substitutionally Ga-doped w-CdSe (P6_3mc), Ga on 6.25% of the Cd sites, 1.1×10²¹ cm⁻³ (periodically arranged neutral impurities, cell dimensions from r2SCAN+rVV10 for the undoped crystal, no spin-orbit interaction) was studied in LAK on r2SCAN geometries (remark: not checked against measurements), where its penetration of the Fermi level into the rigid conduction band of the undoped host filled with as many electrons equals 1.420 eV and its rigid-band density of states at the Fermi level of the undoped host at the same electron concentration equals 2.1e+21 per eV per cm³.